Calculated properties

Within r2SCAN+SOC, the (010) surface of InAlPSb (space group P21/m) (9.9 Å film) is found to have a work function of 4.5 eV.
CrB-type zirconium monosilicide(100) (7.5 Å slab) was studied in r2SCAN meta-GGA, where its mean distance to the nearest neighbour equals 2.563 Å, its distance between the film's outermost nuclei equals 6.001 Å and its shortest distance between two atoms equals 2.412 Å.
CoAuCuSn3 (space group P-3m1) was studied in r2SCAN+rVV10, where its computed band gap equals 0.0 eV.
A slab cut parallel to the (0001) plane of iridium (approx. thickness 13 Å, Ru instead of the outermost Ir) was studied in GGA-PBEsol, where its density of states within about 0.2 eV of the Fermi level equals 1.117 states/eV per atom.